Computed values

gaseous HfMe(NMe2), name: (dimethylamido)(methyl)hafnium by B2GP-PLYP-D3(BJ)//ωB97X-D3(BJ) (remark: not checked against measurements; more diffuse functions might bind the anion more) -> anion VDE 0.20 eV
excess Pb atom in non-crystalline InGaZnO4, charge +2, mean over cells by HSE06 on r²SCAN geometries (remark: not checked against measurements; a learned potential made the glass; a lower path may be missing) -> activation barrier for moving 10 Å from the ground-state site 2.94 eV